Computed values

PBEsol gives BaSe2S [P-421m] an average volume per atom of 26.4 Å³/atom.
PBEsol+D4+SOC predicts that GaB2NSb2 [P3m1] has a DOS near EF (about ±0.2 eV) of 0.079 states/eV per atom.